DFT results

compound, case, theory, remark, result
the gas-phase abstraction Ru(EtCp)(dmpd) + H → Ru(cyclo[C(CH2CH2)CHCHCHCH])(dmpd) + H2, "dmpd: 2,4-dimethylpentadienyl", r2SCAN-D4//ωB97X-D3(BJ), the same calculation in ωB97M-V missed its lab check on transition metals' reaction enthalpies, ΔH of reaction at 298 K 25.2 kJ/mol
the gas-phase reaction Rh(hfac)(chd) + H2 → RhH(chd) + Hhfac, "chd: 1,3-cyclohexadiene, hfac: hexafluoroacetylacetonato", r2SCAN-D4//PBE0-D3(BJ), not checked against measurements, enthalpy change of the reaction at 298 K 212.1 kJ/mol
gas-phase reaction BH2(OSiMe3) → BH + SiMe3(OH), -, ωB97M-V//PBE0-D3(BJ), not checked against measurements, "enthalpy change of the reaction at 298 K 492.4 kJ/mol; free energy change ΔG for the reaction at 298 K, 1 bar 450 kJ/mol; free energy change ΔG for the reaction at 500 K, 1 bar 419 kJ/mol; free energy change ΔG for the reaction at 700 K, 1 bar 389 kJ/mol"
gas-phase reaction SiF3(OEt) → SiHF3 + MeCHO, -, r2SCAN-D4//PBE0-D3(BJ), not checked against measurements, enthalpy change of the reaction at 298 K 179.9 kJ/mol
the gas-phase oxidative addition Rh(acac)(CO) + SiH2Cl2 → Rh(SiH2Cl)(acac)Cl(CO), acac: acetylacetonate, ωB97M-V//ωB97X-D3(BJ), this method missed its lab check on transition metals' reaction enthalpies, ΔH of reaction at 298 K -115.9 kJ/mol; reaction Gibbs energy Δ_rG at 100 °C and 1 bar -49.2 kJ/mol; reaction Gibbs energy Δ_rG at 200 °C and 1 bar -30.6 kJ/mol; reaction Gibbs energy Δ_rG at 300 °C and 1 bar -12.1 kJ/mol; reaction Gibbs energy Δ_rG at 400 °C and 1 bar 6.4 kJ/mol
the gas-phase reaction Al(C2H5)2(CH3O) → AlH(C2H5)(CH3O) + C2H4, -, ωB97M-V//PBE0-D3(BJ), this method missed its lab check, molar reaction enthalpy at 298 K 120.1 kJ/mol
gas-phase insertion pathway from SiH2Cl2 + SiH2 to SiH2ClSiH2Cl, -, PW6B95-D3(BJ)//ωB97X-D3(BJ), -, ΔH of reaction at 298 K -223.3 kJ/mol
MoO2Br2 + SiH(CH3)3 → MoH(O)2Br + SiBr(CH3)3 (gas-phase ligand exchange), -, CCSD(T)//ωB97X-D3(BJ), not checked against measurements, ΔH of reaction at 298 K 26.7 kJ/mol
gas-phase reaction Nb(OMe)5 → NbH(OMe)4 + HCHO, -, PBE0-D3(BJ), not checked against measurements, enthalpy change of the reaction at 298 K 211.8 kJ/mol; ΔS of reaction at T = 298 K and p = 1 bar 157 J/(mol K)
the gas-phase reaction AlMe2Cl + HF → AlMe2F + HCl, -, r2SCAN-D4//PBE0-D3(BJ), -, enthalpy change of the reaction at 298 K -23.4 kJ/mol
gas-phase reaction BiPh3 + HF → BiPh2F + C6H6, -, PBE0-D3(BJ), not checked against measurements, enthalpy change of the reaction at 298 K -58.3 kJ/mol; ΔS of reaction at T = 298 K and p = 1 bar 31 J/(mol K)
gas-phase ligand exchange Ir(C2H4)2Cp + AlCl3 → Ir(C2H4)2Cl + AlCpCl2, -, PBE0-D3(BJ)//ωB97X-D3(BJ), not checked against measurements, ΔH of reaction at 298 K 159.7 kJ/mol
gas-phase ligand-exchange reaction IrF6 + SiH3N(CH3)2 → Ir(N(CH3)2)F5 + SiH3F, -, PW6B95-D3(BJ)//ωB97X-D3(BJ), not checked against measurements; spin-contaminated; strong spin-orbit coupling is left out, ΔH of reaction at 298 K -264.8 kJ/mol
gas-phase reaction WHF4 → WF3 + HF, -, PBE0-D3(BJ), not checked against measurements, enthalpy change of the reaction at 298 K 180.5 kJ/mol; ΔS of reaction at T = 298 K and p = 1 bar 144 J/(mol K)
gas-phase reaction CH3CH(CH3)NCCHNC(CH3)CH3 → CH3C(CH3)NCHCNH + CH3CHCH2, -, optB88-vdW//PBE0-D3(BJ), not checked against measurements, molar reaction enthalpy at 298 K 83.4 kJ/mol
gas-phase oxidative addition Rh(C2H4)Cp + SiH4 → RhH(C2H4)(SiH3)Cp, -, PW6B95-D3(BJ)//ωB97X-D3(BJ), the same calculation in ωB97M-V missed its lab check on transition metals' reaction enthalpies, ΔH of reaction at 298 K -158.7 kJ/mol
MoI4 + BH3 → MoHI3 + BH2I (gas-phase ligand exchange), -, ωB97M-V//ωB97X-D3(BJ), not checked against measurements, ΔH of reaction at 298 K 46.3 kJ/mol; reaction Gibbs energy Δ_rG at 100 °C and 1 bar 31.0 kJ/mol; reaction Gibbs energy Δ_rG at 200 °C and 1 bar 26.1 kJ/mol; reaction Gibbs energy Δ_rG at 300 °C and 1 bar 21.1 kJ/mol; reaction Gibbs energy Δ_rG at 400 °C and 1 bar 15.8 kJ/mol
gas-phase reaction Al(N(CH3)2)Br2 → AlHBr2 + CH3NCH2, -, ωB97M(2)//PBE0-D3(BJ), not checked against measurements, molar reaction enthalpy at 298 K 185.3 kJ/mol
gas-phase reaction WOCl4 → WOCl3 + Cl, -, r2SCAN-D4//PBE0-D3(BJ), -, molar reaction enthalpy at 298 K 306.3 kJ/mol
gas-phase reaction B(OMe)3 + NH3 → B(NH2)(OMe)2 + MeOH, -, ωB97M-V//PBE0-D3(BJ), not checked against measurements, "enthalpy change of the reaction at 298 K 35.9 kJ/mol; free energy change ΔG for the reaction at 298 K, 1 bar 29 kJ/mol; free energy change ΔG for the reaction at 500 K, 1 bar 23 kJ/mol; free energy change ΔG for the reaction at 700 K, 1 bar 16 kJ/mol"
gas-phase silylation reaction NbF5 + Si2Cl6 → Nb(SiCl3)F4 + SiCl3F, -, PW6B95-D3(BJ)//ωB97X-D3(BJ), not checked against measurements, ΔH of reaction at 298 K 13.8 kJ/mol
the gas-phase reaction Mo(CO)5 + SiH3OH → MoH(OSiH3)(CO)5, "second reactant: a molecular model of a lone silanol, in its smallest model; surface modeled: silica", PW6B95-D3(BJ)//ωB97X-D3(BJ), not checked against measurements, ΔH of reaction at 298 K 9.6 kJ/mol
MoO2I2 + Si2H6 → MoH(O)2I + SiH3SiH2I (gas-phase ligand exchange), -, PBE0-D3(BJ)//ωB97X-D3(BJ), not checked against measurements, ΔH of reaction at 298 K 55.2 kJ/mol
the gas-phase oxidative addition Ir(C2H4)(acac) + SiH4 → IrH(C2H4)(SiH3)(acac), acac: acetylacetonate, r2SCAN-D4//ωB97X-D3(BJ), the same calculation in ωB97M-V missed its lab check on transition metals' reaction enthalpies, ΔH of reaction at 298 K -245.1 kJ/mol
gas-phase reaction InH3 + HF → InH2F + H2, -, ωB97M-V//PBE0-D3(BJ), not checked against measurements, "enthalpy change of the reaction at 298 K -64.6 kJ/mol; free energy change ΔG for the reaction at 298 K, 1 bar -62 kJ/mol; free energy change ΔG for the reaction at 500 K, 1 bar -61 kJ/mol; free energy change ΔG for the reaction at 700 K, 1 bar -61 kJ/mol"
gas-phase silylation reaction MoF5 + SiH4 → Mo(SiH3)F4 + HF, -, r2SCAN-D4//ωB97X-D3(BJ), not checked against measurements, ΔH of reaction at 298 K 80.8 kJ/mol
gas-phase reaction Bi(OEt)3 + H2O → Bi(OH)(OEt)2 + EtOH, -, CCSD(T)//PBE0-D3(BJ), not checked against measurements, enthalpy change of the reaction at 298 K 6.7 kJ/mol
gas-phase reaction Al(CH3CH(CH2)CH3)2F → Al(CH3CH(CH2)CH3)2 + F, -, r2SCAN+rVV10//PBE0-D3(BJ), not checked against measurements, molar reaction enthalpy at 298 K 662.0 kJ/mol
gas-phase reaction BH2(tBu) → BH + isobutane, -, CCSD(T)//PBE0-D3(BJ), not checked against measurements, enthalpy change of the reaction at 298 K 326.5 kJ/mol
gas-phase reaction BH2OC(CH3)(CHC(CH3)(O)) → CH3C(O)CHCCH2 + BH2OH, -, CCSD(T)//PBE0-D3(BJ), not checked against measurements, molar reaction enthalpy at 298 K 194.7 kJ/mol
gas-phase reaction Hf(OEt)4 → HfH(OEt)3 + MeCHO, -, PBE0-D3(BJ), not checked against measurements, enthalpy change of the reaction at 298 K 225.4 kJ/mol; ΔS of reaction at T = 298 K and p = 1 bar 160 J/(mol K)
gas-phase reaction Zr(N(CH3)2)4 → Zr(N(CH3)2)3 + N(CH3)2, -, PBE0-D3(BJ), not checked against measurements, "molar reaction enthalpy at 298 K 350.6 kJ/mol; molar reaction entropy at 298 K, 1 bar 169 J/(mol K)"